Calculated properties

Task: estimate the DFT-PBEsol result for orthorhombic Cd3PAs [Pmm2, #25] (at the lattice parameters of Cd3PSb).
Answer: density of states within about 0.2 eV of the Fermi energy 0.165 states/eV per atom